Hf (Fm-3m) | r²SCAN | density: 13.21 g/cm³ | energy above competing phases: 85 meV/atom | cohesive energy: 6.28 eV/atom | states at Fermi level: 1.34 per eV per atom; vs expt.: Hf (P63/mmc): cohesive energy 145 kcal/mol (298 K); Hf (hcp (A3 type), P63/mmc): density 13.3 g/cm³ (293 K, X-ray density)
Na3Ag3W2O6F6 (No. 148) | r²SCAN+rVV10 | shear modulus: 15 GPa | Young's modulus: 41 GPa
Ba24Pt3ZrTi20O72 (P3m1) | r²SCAN | formation energy: -3.21 eV/atom
Sc2V3O8 (No. 12) | r²SCAN | density: 4.37 g/cm³ | energy above competing phases: 7 meV/atom | cohesive energy: 6.57 eV/atom